Crystal	Space group	Method	Remark	E$_{form}$ [eV atom⁻¹]
Fr2Na3I2Br3	C2/m	r²SCAN+SOC	-	-1.81
AuPdZnZr	F-43m	TM	doubtful: it includes the strain energy of another functional's geometry	-0.51
Al$_6$CoIr$_2$Nb$_2$Ti	Cmmm	DFT (PBEsol)	-	-0.59
AuCu$_2$La	P4/mmm	DFT (PBEsol)	-	0.03
ordered Zn$_{0.25}$Cd$_{0.75}$At$_2$	P-3m1	rVV10	-	-0.57
AsIn$_3$Sb$_2$	P3m1	DFT (PBEsol)	-	-0.09
Mg$_2$NiSc$_2$	I4/mmm	rSCAN	doubtful: it includes the strain energy of another functional's geometry	-0.24
AlBa$_2$O$_5$Tl	Imma	MACE-MPA-0 (machine-learned potential)	-	-2.39
ordered SrSe$_{0.75}$Te$_{0.25}$	I4/mmm	optB88-vdW	doubtful: it includes the strain energy of another functional's geometry	-2.07
ordered Hg$_{0.2}$Zn$_{0.8}$Te$_{0.8}$S$_{0.2}$	I-4	DFT (PBEsol)	-	-0.41
Mo$_3$NbS$_4$Se$_2$Te$_2$	P3m1	r²SCAN+D3(BJ)	-	-0.82
ordered In$_{0.4}$Ga$_{0.6}$P$_{0.8}$As$_{0.2}$	R3m	DFT (PBEsol)	-	-0.27